[r2SCAN] Zn3TeS2 (Cc): hydrogenic donor binding energy = 25.7 meV, effective Bohr radius of a hydrogenic donor = 29.0 angstrom, total (electronic + ionic) dielectric constant ε_0 for screening of a point charge = 9.6